{"formula": "AlAs (space group F-43m) doped with S to 1.4×10²¹ cm⁻³ (6.25% substitution of As)", "case": "periodically doped with neutral impurities, r2SCAN cell parameters from before doping, excluding SOC", "xc": "HSE06 on r2SCAN geometries", "remark": "not checked against measurements", "E(lowest split CBM level, doped) − E_CBM(undoped) [eV]": -0.226, "CB-edge spectral weight in the lowest split level [%]": 31, "energy of the second-lowest split conduction-band-edge level in the doped crystal relative to the undoped edge [eV]": -0.057, "unfolded spectral weight of the second-lowest component of the split conduction band minimum [%]": 67}
{"formula": "α-cristobalite SiO2(101) with 4.9 single silanols per nm²", "case": "band of the bend of OH bonded to Si (the lower in wavenumber of 2 such; one mode per cell) at the reacting site after the step Hf-O-H* + InMe3 → Hf-O-InMe2* + CH4 (earlier: HfCl4 binds at O-H and loses Cl as HCl, then H2O replaces the grafted group's Cl with OH, releasing HCl (three times)), 1.6 nm² cell", "xc": "r2SCAN+rVV10", "remark": "not checked against measurements; the product may have lower forms", "infrared band strength per cell for out-of-plane polarisation [km/mol]": 21}
{"formula": "bare Ge(100), with buckled dimers (p(2×2))", "case": "C atom (bonded to H and 2 C; one of 4 alike) of intact adsorbed benzotriazole, coverage 0.78 per nm²", "xc": "r2SCAN ΔSCF on r2SCAN+rVV10 geometries", "remark": "its lab check passed, but had no case like this; less sure, as electrons probably drifted into a level that the hole pulls down", "E_B(C 1s) (adsorbate-free surface E_vac = 0, calibrated to one experimental line) [eV]": 290.45}
{"formula": "O-covered Ir(111) (0.25 ML, fcc sites, 2×2)", "case": "O atom (bonded to C, and to 2 Ir of the surface) of intact adsorbed HCHO, surface coverage 0.98 nm⁻²", "xc": "r2SCAN ΔSCF on r2SCAN+rVV10 geometries", "remark": "not checked against measurements; at best metastable, as a reacted form is lower", "BE(O 1s) + Φ(adsorbate-free surface) − BE(O 1s, O bonded to C in HCHO gas) [eV]": -3.28, "O 1s BE shift, initial-state part (adsorbate-free surface WF added, reference: O bonded to C in gas-phase HCHO) [eV]": 2.01, "O 1s BE shift due to final-state effects, referenced to O bound to C in HCHO vapor (WF of the adsorbate-free surface added to the BE) [eV]": -5.29}
{"formula": "free-standing Hf₀.₅Zr₀.₅O₂ slab (parent phase: polar orthorhombic Pca21, orientation: (101), cation layers: 6)", "case": "polar axis along c, alternating Hf and Zr planes, 3 H₂O adsorbed on each surface and 1 H⁺ transferred from the positive to the negative surface per 37 Å² cell", "xc": "one-shot HSE06 on r2SCAN+rVV10 orbitals and geometries", "remark": "not checked against measurements; the bare film is only metastable", "E_ads(H₂O) per cell vs. the bare slab (negative = favourable) [eV]": -7.985}
{"formula": "cassiterite (tin dioxide)", "case": "point defect Hg_{Sn}, charge 0, spin 1, about D2h symmetry, nucleus: O with 2 Sn at 2.04 to 2.05 Å and 1 Hg at 2.17 Å, 2.17 Å from the atom with the most spin, mean of 4 alike", "xc": "DD-PBE0 on HSE06 geometries", "a_iso(¹⁷O) [MHz]": -29.2, "¹⁷O dipolar hyperfine coupling T (A∥ = a_iso + 2T) [MHz]": -20.6, "¹⁷O quadrupolar coupling constant C_Q [MHz]": 8.69, "∫(ρ↑ − ρ↓) dV over the atom's Voronoi cell [electrons]": 0.244}
{"formula": "amorphous indium gallium zinc oxide with an atomic ratio of In:Ga:Zn = 3:1:2", "case": "H atom (neighbours In at 1.82 Å (which has 4 O), Zn at 1.98 Å (5 O); nearest O at 2.65 and 2.67 Å) at interstitial H (charge -1; as H on metal; nearest metals In at 1.8 Å, Zn at 2.0 Å, Ga at 2.7 Å, In at 2.8 Å and Zn at 2.9 Å)", "xc": "HSE06 on r2SCAN geometries", "remark": "such values missed their lab check, which had only other elements; a learned potential made the glass; usually not the lowest form at this charge; includes a lasting rearrangement of the glass", "²H quadrupole coupling constant C_Q [MHz]": 0.041, "η_Q": 0.38}
{"formula": "zinc-blende ZnS", "case": "point defect Hᵢ, total spin moment of 1 μB in the 0 charge state and 0 μB in the -1 charge state", "xc": "r²SCAN", "remark": "one charge is never the lowest (negative U); such energies were too low in their lab check", "vertical photoluminescence energy for electron capture at charge 0 [eV]": 0.54, "vertical photoionization energy for electron emission from charge state -1 [eV]": 2.23, "classical (Franck-Condon) emission energy for radiative hole capture at charge -1 [eV]": 0.48, "vertical excitation energy from the VBM to the defect level, initial charge state 0 [eV]": 2.17}
{"formula": "P vacancy near the pseudomorphic In₀.₅Ga₀.₅P/GaAs(001) interface", "case": "3.5 angstroms inside the In₀.₅Ga₀.₅P from interface 1, at a site with 2 Ga and 2 In bonds", "xc": "TASK", "remark": "one site in one model; includes a wider rearrangement of the stack; the same calculation in HSE06 missed its lab check", "U_eff (q = -1) [eV]": 0.53}
{"formula": "splitting in aqueous solution, by the F⁻ anion with the NH₄⁺ cation, of the Si–N bond in the Si(NH₂)(OH)₂-NH₂ cluster used to model silicon nitride", "case": "3 additional explicit water molecules, 1 M preassociated etchant, associative pathway", "xc": "LC-ωPBE-D3(BJ)/SMD//B3LYP-D4", "remark": "this method missed its lab check; in ωB97M-V/SMD it lies below a neighboring minimum, so is no barrier from that side", "Gibbs energy ΔG of transition state 2 (transfer of hydrogen) relative to the infinitely separated reactants at 25 °C [kJ mol⁻¹]": 30.2}
{"formula": "niobium nitride (NbN)", "sg": "P-6m2", "case": "Fᵢ migration, least favorable direction for diffusion, contained in the (001) plane", "xc": "r2SCAN + harmonic transition-state theory", "remark": "not checked against measurements", "log10 diffusivity (m²/s, T = 100 °C)": -65.0, "log10 diffusivity (m²/s, T = 400 °C)": -38.6, "log10 diffusivity (m²/s, T = 800 °C)": -26.3, "diffusion E_a (local Arrhenius slope, 400 °C) [eV]": 4.40, "base-10 logarithm of the Arrhenius prefactor for diffusion in m²/s at 400 °C": -5.7}
{"formula": "H interstitial at the SiO₂/Si₀.₅Ge₀.₅(001) interface (Si₀.₅Ge₀.₅ strained to Si)", "case": "interface 1, 8.6 Å into the Si₀.₅Ge₀.₅, charge-dependent bonding: 1 Ge + 1 Si (q = +1), 1 Si (q = -1)", "xc": "HISS", "remark": "one site in one model; includes a wider rearrangement of the stack; the same calculation in HSE06 missed its lab check", "U_eff (q = 0) [eV]": -0.58}
{"formula": "zirconium (Zr)", "sg": "P6₃/mmc", "case": "Cd solute", "xc": "PBEsol on r2SCAN geometries", "remark": "the same calculation in r2SCAN missed its lab check on differences between solutes", "activation energy for vacancy-mediated diffusion at equilibrium, referenced to the most stable site [eV]": 2.90}
{"formula": "gas-phase fragmentation of precursor ion TaCl₄(NiPr₂)⁺ to product ion TaCl₄⁺ and neutral NiPr₂", "xc": "ωB97M-V//ωB97X-D3(BJ)", "remark": "not checked against measurements; the ion is at best metastable", "dissociation energy at 0 K [eV]": 2.21}
{"formula": "wurtzite CdSe, space group P6₃mc (No. 186), doped with Al at 2.78% of the Cd sites (4.9×10^20 cm^-3)", "case": "periodic neutral dopants, pristine r2SCAN+rVV10 cell", "xc": "r²SCAN", "remark": "the same calculation in HSE06 missed its lab check", "[m_opt(SOC) − m_opt(no SOC)]/m_opt(no SOC) for the rigid-band pristine host with the same number of electrons [%]": 0.0}
{"formula": "NiSi(010) surface step CH₃NCHC(CH₂)OH(ad) → CH₃NCHC(CH₂)O(ad) + H(ad) (Ni/Si-terminated, cell edges b < a < c)", "xc": "RPBE//rev-vdW-DF2", "remark": "not checked against measurements", "reaction energy with each species adsorbed separately [eV]": -0.78}
{"formula": "Al(CH₃)₂Cl(ads) → Al(CH₃)Cl(ads) + CH₃(ads) on IrAl(110) (Al/Ir termination, Al precoverage 3.9 nm⁻²)", "case": "A = 1.02 nm²", "xc": "harmonic transition-state theory on optB88-vdW//rev-vdW-DF2", "remark": "the same calculation in rev-vdW-DF2 missed its lab check on clean surfaces' barriers; it may split as it lands; the saddle is mainly another motion than the bond's breaking; may be too fast, as any rise to the separated fragments isn't counted; further bonds break past the saddle", "log₁₀ of the forward rate constant k_f (s⁻¹) at 200 °C": 5.6, "log₁₀ of the forward rate constant k_f (s⁻¹) at 300 °C": 6.8, "log₁₀ of the forward rate constant k_f (s⁻¹) at 400 °C": 7.6}
{"formula": "C-type yttria", "case": "point defect Bi_{Y}, charge +1, spin 1/2, on the Y site with 6 O at a mean 2.28 Å, about S6 symmetry, nucleus: Y with 6 O at 2.28 to 2.30 Å, 5.31 Å from the atom with the most spin, mean of 6 alike", "xc": "PBEsol on HSE06 geometries", "remark": "this charge is never the stable one; the isotropic part lacks core polarization", "isotropic part of the ⁸⁹Y hyperfine tensor [MHz]": -1.30, "A_dip(⁸⁹Y) (A∥ = A_iso + 2A_dip) [MHz]": -0.08}
{"formula": "aqueous cleavage of the Si-N bond of Si(OPO(OH)2)(OH)2-NHSiH3 (a cluster model of nitride in phosphoric acid) by HF with H3O⁺", "case": "3 additional explicit water molecules, 1 M preassociated etchant, associative pathway", "xc": "ωB97M-V/C-PCM//B3LYP-D4", "remark": "this method missed its lab check", "Gibbs free energy of the reactant complex relative to the separated reactants at 25 °C [kJ mol⁻¹]": -7.7}
{"formula": "a single Re adatom on bare β-Mo2N(001)", "xc": "rev-vdW-DF2", "remark": "functionals disagree on its spin", "nearest-neighbor Mo distance at the saddle point of the minimum-barrier hop [angstrom]": 2.27, "adatom z coordinate at the saddle point of the easiest hop, with the clean surface's topmost atom at z = 0 [angstrom]": 1.48, "Bader charge at the saddle point for the most favorable hop [e]": -0.19, "abs(m_s) of the adatom from Hirshfeld partitioning, saddle point of the lowest-barrier hop [μ_B]": 0.36}
{"formula": "hydroxylated α-Al₂O₃(0001) (15.3 bridging OH/nm²)", "case": "O atom (bonded to C and Nb; accepting 2 H bonds from O; one of 5 alike) of intact adsorbed Nb(OEt)5, surface coverage 0.73 nm⁻²", "xc": "r2SCAN ΔSCF on r2SCAN+rVV10 geometries", "remark": "its lab check passed, but had no case like this", "E_B(O 1s) (adsorbate-free surface E_vac = 0, calibrated to one experimental line) [eV]": 535.63, "O 1s CLS relative to the substrate component [eV]": 1.39, "O 1s CLS in the initial-state approximation, relative to the substrate peak [eV]": 1.66, "relaxation contribution to the O 1s chemical shift with respect to the substrate peak [eV]": -0.27}
{"formula": "silicon (Si)", "case": "point defect Tiᵢ, charge state 0, S = 1, approximately C_3v symmetry", "xc": "DD-PBE0 on HSE06 geometries", "remark": "the ground state is unsure", "sum of Si atomic spin populations [electrons]": 1.01, "sum of Ti atomic spin populations [electrons]": 0.99}
{"formula": "MgZnO₂(Pmc21):Sn_Mg 6.25%, 1.3×10²¹ cm⁻³", "case": "ordered alloy, neutral dopants in a periodic supercell, undoped r2SCAN lattice parameters, without SOC", "xc": "HSE06 on r2SCAN geometries", "remark": "not checked against measurements", "computed second-lowest gap impurity band, mean position relative to the valence band maximum [eV]": 1.98, "computed second-lowest in-gap impurity band bottom above the VBM [eV]": 1.81, "computed top of the second-lowest impurity band in the gap above the valence band edge [eV]": 2.02, "filling of the second-lowest impurity band in the gap [%]": 100, "Sn projection of the second impurity band up from the bottom of the gap [%]": 34, "localization on the atoms neighbouring Sn of the second-lowest in-gap impurity band [%]": 51}
{"formula": "aluminum nitride (AlN)", "case": "Hᵢ-Y_{Al} pair, q = +1, point group Cs", "xc": "HSE06 at r2SCAN's lattice", "bond length r(H–N) in the defect centre [angstrom]": 1.022, "H···N distance from the defect H atom to the nearest acceptor it points toward [angstrom]": 2.108}
{"formula": "amorphous indium gallium zinc oxide with an atomic ratio of In:Ga:Zn = 2:1:3", "case": "O atom (bonded to 3 In and 1 Ga at 1.87 to 2.23 Å), no defects, quench #3", "xc": "r²SCAN", "remark": "such values missed their lab check; a learned potential made the glass", "nuclear quadrupole coupling constant C_Q of ¹⁷O [MHz]": 3.53, "η_Q": 0.46}
{"formula": "indium phosphide (InP)", "sg": "F-43m", "case": "antimony on the phosphorus sublattice at the In-core 90° Shockley partial dislocation, Burgers vector 1/6⟨112⟩, line along ⟨110⟩, glide plane (111), core structure: glide set, with the double-period reconstruction, one defect per 16.7 Å of line", "xc": "r²SCAN", "remark": "this method missed its lab check in Si; the core shifts or is rebuilt, so it depends on the defects' spacing; includes the potential of a charged line, which depends on the cell", "E_b to the dislocation (E_b > 0 attractive), E_F − E_VBM = 0.54 eV [eV]": 0.80, "E_b to the dislocation (E_b > 0 attractive), E_F − E_VBM = 1.03 eV [eV]": 0.55}
{"formula": "the gas-phase oxidative addition Rh(EtCp)(CO) + CH3CH2I → Rh(C2H5)(EtCp)I(CO)", "xc": "ωB97X-D3(BJ)", "C–I distance in the product (broken bond) [angstrom]": 3.28, "C–I Mayer bond order in the product (broken bond)": 0.00, "r(Rh–C) for the bond formed in the product [angstrom]": 2.09, "Mayer bond order (MBO) of the newly formed Rh–C bond in the product": 0.91, "r(Rh–I) for the bond formed in the product [angstrom]": 2.61, "Mayer bond order (MBO) of the newly formed Rh–I bond in the product": 0.92}
{"formula": "HCOOH* → COOH* + H* on Ru(0001) precovered with 2.9 CH₂CHCH₂/nm²", "case": "A = 1.02 nm²", "xc": "r2SCAN+rVV10//rev-vdW-DF2", "remark": "the same calculation in rev-vdW-DF2 missed its lab check on clean surfaces' barriers", "intrinsic activation energy of the surface step, from the adsorbed reactant [eV]": 0.09, "E_a,rev (from separately adsorbed products) [eV]": 1.09, "ΔE_TS relative to the clean surface (gas-phase reference for both) [eV]": 0.08}
{"formula": "monoclinic HfO2", "sg": "P21/c", "case": "Nb on Hf's site next to Sn on Hf's site, charge 0, spin 1/2, about C1 symmetry, nucleus: Nb with 7 O at 1.98 to 2.27 Å, part of the defect and with the most spin", "xc": "HSE", "remark": "not checked against measurements", "nuclear quadrupole coupling constant for niobium-93 [MHz]": 125, "quadrupolar asymmetry parameter η_Q": 0.31}
{"formula": "Ge_db + F (site back-bonded to three Ge) near the interface of a GeO₂ film on a Ge(001) substrate", "case": "at a depth of 1.5 Å in the Ge from interface 2", "xc": "HSE", "remark": "one site in one model; the site was built around H, so may be tight; a lower structure may be missing; not checked against measurements", "ΔE_pass (molecular F₂ reference, E_F at Ge midgap, negative if exothermic) [eV]": -3.46, "E(products) − E(reactants) for passivation by HF yielding 1/2 H₂, with ε_F at germanium midgap [eV]": -0.56}
{"formula": "interstitial H in the near-interface region of the HfO₂/In-terminated InP(001) system", "case": "4.5 Å into the InP from interface 2, the lower cation-terminated (001) face of InP against HfO2, bonded to 1 H at charge +1, bonded to 1 In at charge -1, Fermi level at the VBM of InP, against H2 molecules", "xc": "HISS", "remark": "one site in one model; its depth differs with its charge; not checked against measurements", "E_f (q = -1) [eV]": 2.77}
{"formula": "aqueous-phase rupture of the Si–Ge linkage in SiH₃-GeH₃, a cluster mimicking SiGe, by HF₂⁻ in the presence of NH₄⁺", "case": "1 M pre-complexed etchant, +3 explicit H2O, associative route, alternative to the lowest route found", "xc": "r2SCAN-D4/SMD//B3LYP-D4", "remark": "this method missed its lab check; ωB97M-V's barriers for Ge and SiGe are far above those from measured etch rates", "activation free energy at 25 °C (largest rise from the reactants or any earlier minimum) [kJ mol⁻¹]": 80.6}